Calculated properties

PBEsol+D3(BJ) gives COSe (R3m) (on the lattice of COS) a calculated smallest direct gap of 4.247 eV.